Computed values

Compound & Symmetry & Theory & r2SCAN electron-phonon coupling strength \\
\hline
Sc$_2$Co$_3$Ge$_5$ & Cmc2$_1$, no. 36 & linear response in r²SCAN & 0.43 \\